* YSc6GaN8 in No. 25, Va_Sc^{0} (site 2 of 6), 32-atom cell: WC calculated largest energy gap near the Fermi level 0.292 eV, calculated occupied-unoccupied gap 0.000 eV
* Mg6Ir in No. 63, In_Mg (next to 1 Ir and 8 Mg), 1 in 36: r²SCAN+rVV10 DOS within ~0.4 eV of EF 0.416 states/eV per atom
* Hf3Ti4N7 in R3m, O substituting for N (site 1 of 7), 14.3% O: PBEsol+DMFT largest local d moment surviving at long times in the paramagnet 0.212 μ_B, largest instantaneous d-shell moment m_inst 1.494 μ_B
* NiCuAl3 in R3m, (11-20) surface, 8.3 Å film: r2SCAN vacuum work function 4.32 eV
* MnPt3 in No. 194, (0001) slab, 4.5 Å film: GAM vacuum work function 4.92 eV
* IrPt4NiSi4 in Pm: PBEsol cell volume per atom 14.1 Å3/atom
* TaWS4 in No. 160, Va_Ta^{0}, 24-atom cell: rVV10 DOS within ~0.4 eV of EF 0.305 states/eV per atom
* ScRhZn4 in No. 216, Rh_Zn^{0}, 24-atom cell: PBEsol calculated largest energy gap near the Fermi level 0.397 eV, calculated occupied-unoccupied gap 0.000 eV
* NbVMo6 in No. 123, Ta_Nb, 1 in 4: r²SCAN+SOC DOS within ~0.4 eV of EF 0.511 states/eV per atom
* CuF3 in P6322, neutral O interstitial, 24-atom cell: r2SCAN (remark: doubtful) highest spin magnetic moment among all atomic sites 1.126 μ_B
* MgZrGa6 in No. 123, Va_Zr^{0}, 32-atom cell, from the pure elements: r2SCAN E_f 2.43 eV
* thallium triiodide in No. 62, (010) slab, 9.3 Å film: HSE06 calculated electronic band gap 2.42 eV
* Rh2PdAl3 in No. 123, Ni_Pd, 1 in 4: MVS DOS within ~0.4 eV of EF 0.361 states/eV per atom
* Sr3Sn2O7 in No. 63, K_Sr (5-fold site), 1 in 12: HSE06 (remark: doubtful: the run may have ended in a false, metastable or unconverged electronic or spin state) calculated largest energy gap near the Fermi level 3.713 eV, calculated occupied-unoccupied gap 0.000 eV, highest spin magnetic moment among all atomic sites 0.196 μ_B
* BaCF in No. 12: PET-MAD-S 1.6 (machine-learned potential) lowest optical phonon frequency at Γ (imaginary shown as negative) 61.06 1/cm
* LiIrF6 in No. 148, (10-10) slab, 4.5 Å film: PBEsol E_surf 0.13 J m⁻²
* ordered Sc3In0.5Ga0.5 in No. 123, Va_Ga^{0}, 32-atom cell, from the pure elements: r2SCAN E_f 3.87 eV
* LiFeTi2O6 in R3, neutral O vacancy (site 2 of 2), 40-atom cell, from the pure elements: HSE06 (remark: not the ground state; doubtful: it includes the strain energy of another functional's geometry) E_f 3.94 eV
* MgHg2Te3 in Cc, (010) surface, 20.6 Å film: optB86b-vdW VBM depth below vacuum 5.18 eV
* TiNi2Si3 in No. 139, (101) slab, 7.3 Å film: PBEsol vacuum work function 4.59 eV
* Rh2CuAl in No. 225, (110) slab, 6.3 Å film: PBEsol calculated electronic band gap 0.00 eV
* Ta3Mo in No. 139, (100) slab, 4.6 Å film: PBEsol E_surf 2.76 J m⁻²
* ordered In0.5Al0.5Sb in No. 6, Ga_In (site 3 of 3), 1 in 12: PBEsol calculated largest energy gap near the Fermi level 0.485 eV, calculated occupied-unoccupied gap 0.485 eV
* Ni2In3 in No. 164, Bi_In (11-fold site), 1 in 18: MACE-MPA-0 (machine-learned potential) substitution energy 0.66 eV